DFT results

According to DFT (r2SCAN), tetragonal La₂Pd₅Si in I4mm, #107 has a ΔE_f of -0.83 eV/atom.
At the DFT (r2SCAN) level, orthorhombic CsSc₃F₁₀ in Pmma, #51 shows a ΔE_f of -4.12 eV/atom.
At the r²SCAN+rVV10 level, monoclinic Sr₃As₁₄ in P2₁/c, #14 shows a ΔE_f of -0.50 eV/atom.
According to DFT (r2SCAN), monoclinic Pt₈Zn₂Sb in C2/m, #12 has a ΔE_f of -0.27 eV/atom.
According to r²SCAN+U, monoclinic RbCuPuCl₅ in C2/c, #15 has a ΔE_f of -1.92 eV/atom.
At the DFT (r2SCAN) level, tetragonal Pr₂Pd₂Cd in P4/mbm, #127 shows a ΔE_f of -0.76 eV/atom.
According to DFT (r2SCAN), orthorhombic Ba₃CuAu₃ in Imm2, #44 has a ΔE_f of -0.63 eV/atom.
At the DFT (r2SCAN) level, FrLiPbO3 in P21/m shows a ΔE_f of -1.42 eV/atom.
According to DFT (r2SCAN), Ca5NbN5 in Cm has a ΔE_f of -1.25 eV/atom.
According to r²SCAN+U, monoclinic ZnCrP₂O₇ in P2₁/c, #14 has a ΔE_f of -2.29 eV/atom.
According to r²SCAN+U, triclinic MgMnV₄O₁₂ in P1, #1 has a ΔE_f of -2.36 eV/atom.
According to DFT (r2SCAN), orthorhombic LuFe₆Ga₆ in Immm, #71 has a ΔE_f of -0.27 eV/atom.
According to r²SCAN+rVV10, C15H11NO4S in P-1 has a ΔE_f of -0.21 eV/atom.
According to DFT (r2SCAN), Cs2VOF5 in I4mm has a ΔE_f of -3.08 eV/atom.
At the DFT (r2SCAN) level, Sc2Rh12P7 in P-6 shows a ΔE_f of -0.96 eV/atom.
At the DFT (r2SCAN) level, orthorhombic Mg₃Ga₈ in Immm, #71 shows a ΔE_f of -0.04 eV/atom.